{"formula": "the gas-phase dissociative electron attachment e⁻ + SiMe3(O2CH) → SiMe2(O2CH) + CH3⁻", "xc": "ωB97M-V//ωB97X-D3(BJ)", "remark": "not checked against measurements", "Eth (thermochemical, 0 K) [eV]": 3.91}
{"formula": "gas-phase dissociative ionization e⁻ + SiHEt3 → SiEt3⁺ + H + 2 e⁻", "xc": "r²SCAN-D4//ωB97X-D3(BJ)", "remark": "not checked against measurements", "Eth (thermochemical, 0 K) [eV]": 9.87}
{"formula": "gas-phase dissociative electron attachment e⁻ + HfCp2Br → HfCp2⁻ + Br", "xc": "B2GP-PLYP-D3(BJ)//ωB97X-D3(BJ)", "remark": "not checked against measurements", "Eth (thermochemical, 0 K) [eV]": 4.71}
{"formula": "gas-phase dissociative electron attachment e⁻ + InF3(NCMe) → InF2(NCMe) + F⁻", "case": "NCMe: acetonitrile", "xc": "PBE0-D3(BJ)//ωB97X-D3(BJ)", "remark": "not checked against measurements", "Eth (thermochemical, 0 K) [eV]": 1.40}
{"formula": "gas-phase ion-pair formation e⁻ + W(OMe) → W⁺ + OCH3⁻ + e⁻", "xc": "r²SCAN-D4//ωB97X-D3(BJ)", "remark": "not checked against measurements; a ground state's spin is unsure", "Eth (thermochemical, 0 K) [eV]": 10.02}
{"formula": "gas-phase dissociative electron attachment e⁻ + SiH3(CH2Ph) → SiH2(CH2Ph)⁻ + H", "xc": "PBE0-D3(BJ)//ωB97X-D3(BJ)", "remark": "not checked against measurements", "Eth (thermochemical, 0 K) [eV]": 2.31}
{"formula": "gas-phase ion-pair formation e⁻ + MoCl3(NEt2) → MoCl3⁻ + NEt2⁺ (rearranged) + e⁻", "xc": "B2GP-PLYP-D3(BJ)//ωB97X-D3(BJ)", "remark": "not checked against measurements", "Eth (thermochemical, 0 K) [eV]": 5.84}
{"formula": "electron-attachment-induced fragmentation of vapor-phase AsBr3 into AsBr2⁻ and neutral Br", "xc": "r²SCAN-D4//ωB97X-D3(BJ)", "remark": "not checked against measurements; a ground state's spin is unsure", "Eth (thermochemical, 0 K) [eV]": 0.85}
{"formula": "dissociative electron ionisation of an isolated GaCl2(NH3) molecule into GaCl(NH3)⁺, atomic chlorine and 2 outgoing electrons", "xc": "r²SCAN-D4//ωB97X-D3(BJ)", "remark": "not checked against measurements", "Eth (thermochemical, 0 K) [eV]": 10.74}
{"formula": "gas-phase dissociative electron attachment e⁻ + n-Si4H10 → SiH3SiH2SiH2SiH2 + H⁻", "case": "parent molecule: tetrasilane", "xc": "r²SCAN-D4//ωB97X-D3(BJ)", "remark": "not checked against measurements", "Eth (thermochemical, 0 K) [eV]": 2.88}
{"formula": "the gas-phase dissociative ionization e⁻ + ZrF4(SMe2) → ZrF3(SMe2) + F⁺ + 2 e⁻", "xc": "ωB97M-V//ωB97X-D3(BJ)", "remark": "not checked against measurements", "Eth (thermochemical, 0 K) [eV]": 24.17}
{"formula": "reaction In(SiCl3)Cl2(g) + e⁻ → InCl2⁺(g) + SiCl3(g) + 2e⁻", "xc": "r²SCAN-D4//ωB97X-D3(BJ)", "remark": "not checked against measurements", "Eth (thermochemical, 0 K) [eV]": 10.52}
{"formula": "the gas-phase dissociative electron attachment e⁻ + Mo(CNMe) → Mo + CNMe⁻ (as loosely held pieces)", "case": "CNMe: methyl isocyanide", "xc": "CCSD(T)//ωB97X-D3(BJ)", "remark": "not checked against measurements; a ground state's spin is unsure", "Eth (thermochemical, 0 K) [eV]": 0.76}
{"formula": "gas-phase negative ion formation via e⁻ + SnH3I → SnH2I + H⁻", "xc": "B2GP-PLYP-D3(BJ)//ωB97X-D3(BJ)", "remark": "not checked against measurements", "Eth (thermochemical, 0 K) [eV]": 2.49}
{"formula": "the gas-phase ion-pair formation e⁻ + HfCl3I → HfCl3⁺ + I⁻ + e⁻", "xc": "r²SCAN-D4//ωB97X-D3(BJ)", "remark": "not checked against measurements", "Eth (thermochemical, 0 K) [eV]": 8.48}
{"formula": "gas-phase DEA pathway of ZrCl2(NH2)2 with ZrCl2(NH2)⁻ as the ionic fragment and NH2 as the neutral fragment", "xc": "r²SCAN-D4//ωB97X-D3(BJ)", "remark": "not checked against measurements", "Eth (thermochemical, 0 K) [eV]": 3.27}
{"formula": "gas-phase dissociative ionization e⁻ + ZnCl(OPh) → ZnCl + OPh⁺ + 2 e⁻", "xc": "r²SCAN-D4//ωB97X-D3(BJ)", "remark": "not checked against measurements", "Eth (thermochemical, 0 K) [eV]": 11.51}
{"formula": "electron-attachment-induced dissociation of HSCH2CH2SH gas into the CH2SH⁻ anion and neutral CH2SH", "case": "parent molecule: 1,2-ethanedithiol", "xc": "r²SCAN-D4//ωB97X-D3(BJ)", "remark": "not checked against measurements", "Eth (thermochemical, 0 K) [eV]": 2.49}
{"formula": "gas-phase ion-pair formation e⁻ + In(MeCp) → In⁺ + MeCp⁻ + e⁻", "xc": "CCSD(T)//ωB97X-D3(BJ)", "remark": "not checked against measurements", "Eth (thermochemical, 0 K) [eV]": 7.24}
{"formula": "electron-attachment-induced fragmentation of vapor-phase GeH2I2 into GeHI2⁻ and neutral H", "xc": "ωB97M-V//ωB97X-D3(BJ)", "remark": "not checked against measurements", "Eth (thermochemical, 0 K) [eV]": -0.07}
{"formula": "the gas-phase dissociative electron attachment e⁻ + Ti(MeCp)I3 → Ti(MeCp)I2⁻ + I", "xc": "B2GP-PLYP-D3(BJ)//ωB97X-D3(BJ)", "remark": "not checked against measurements", "Eth (thermochemical, 0 K) [eV]": 1.14}
{"formula": "the gas-phase dissociative ionization e⁻ + Ir(SiH3)(CO)4 → Ir(SiH3)(CO)3⁺ + CO + 2 e⁻", "xc": "r²SCAN-D4//ωB97X-D3(BJ)", "remark": "not checked against measurements", "Eth (thermochemical, 0 K) [eV]": 9.76}
{"formula": "reaction ReO2(NH2)(g) + e⁻ → ReO2⁺(g) + NH2(g) + 2e⁻", "xc": "ωB97M-V//ωB97X-D3(BJ)", "remark": "not checked against measurements; a ground state's spin is unsure", "Eth (thermochemical, 0 K) [eV]": 14.06}
{"formula": "gas-phase dissociative ionization e⁻ + WCl5(NHMe) → WCl5⁺ + NHMe + 2 e⁻", "xc": "PBE0-D3(BJ)//ωB97X-D3(BJ)", "remark": "not checked against measurements", "Eth (thermochemical, 0 K) [eV]": 10.74}
{"formula": "gas-phase dissociative ionization e⁻ + ScH(NHMe)2 → Sc(NHMe)2 + H⁺ + 2 e⁻", "xc": "CCSD(T)//ωB97X-D3(BJ)", "remark": "not checked against measurements", "Eth (thermochemical, 0 K) [eV]": 16.79}
{"formula": "gas-phase ion-pair formation e⁻ + CoCp(PH3) → Co(PH3)⁺ + Cp⁻ + e⁻", "xc": "r²SCAN-D4//ωB97X-D3(BJ)", "remark": "not checked against measurements", "Eth (thermochemical, 0 K) [eV]": 8.37}
{"formula": "gas-phase dissociative electron attachment e⁻ + ZnMe(iPr) → Zn(iPr) + CH3⁻", "xc": "r²SCAN-D4//ωB97X-D3(BJ)", "remark": "not checked against measurements", "Eth (thermochemical, 0 K) [eV]": 2.90}
{"formula": "the gas-phase dissociative ionization e⁻ + CF3OCF=CF2 → CF2CFO + CF3⁺ + 2 e⁻", "case": "parent molecule: perfluoro(methyl vinyl ether)", "xc": "r²SCAN-D4//ωB97X-D3(BJ)", "Eth (thermochemical, 0 K) [eV]": 11.07}
{"formula": "the gas-phase dissociative electron attachment e⁻ + CoCl2(PMe3) → CoCl2⁻ + PMe3", "xc": "B2GP-PLYP-D3(BJ)//ωB97X-D3(BJ)", "remark": "not checked against measurements; spin-contaminated", "Eth (thermochemical, 0 K) [eV]": -1.33}
{"formula": "the gas-phase dissociative electron attachment e⁻ + AsCl2(NEt2) → AsCl2⁻ + NEt2", "xc": "ωB97M-V//ωB97X-D3(BJ)", "remark": "not checked against measurements; a ground state's spin is unsure", "Eth (thermochemical, 0 K) [eV]": 0.75}
{"formula": "electron-induced dipolar dissociation of gaseous AsOI2 into I⁻ and AsOI⁺", "xc": "r²SCAN-D4//ωB97X-D3(BJ)", "remark": "not checked against measurements", "Eth (thermochemical, 0 K) [eV]": 7.23}
{"formula": "electron-induced dipolar dissociation of gaseous VO(NH2)3 into O⁻ and V(NH2)3⁺", "xc": "B2GP-PLYP-D3(BJ)//ωB97X-D3(BJ)", "remark": "not checked against measurements", "Eth (thermochemical, 0 K) [eV]": 12.37}